First-principles data

wurtzite ZnO with 8.33% Li and 8.33% Y on the cation sublattice, zero stress, one Zn40Li4Y4O48 special quasirandom structure (SQS) by r2SCAN+rVV10 -> mean Z*⊥(Zn), perpendicular to c 2.06 e, mean Born dynamical charge of Zn along [0001] or [001] (c axis) 2.10 e, mean Z*⊥(Li), perpendicular to c 1.04 e, mean Born dynamical charge of Li along [0001] or [001] (c axis) 1.07 e, mean Z*⊥(Y), perpendicular to c 3.43 e, mean Born dynamical charge of Y along [0001] or [001] (c axis) 3.61 e
wurtzite ZnO with 8.33% Na and 8.33% Sc on the cation sublattice, zero stress, one Zn40Na4Sc4O48 special quasirandom structure (SQS) by r2SCAN+rVV10 -> mean Z*⊥(Zn), perpendicular to c 2.06 e, mean Born dynamical charge of Zn along [0001] or [001] (c axis) 2.09 e, mean Z*⊥(Na), perpendicular to c 1.01 e, mean Born dynamical charge of Na along [0001] or [001] (c axis) 1.09 e, mean Z*⊥(Sc), perpendicular to c 3.22 e, mean Born dynamical charge of Sc along [0001] or [001] (c axis) 3.47 e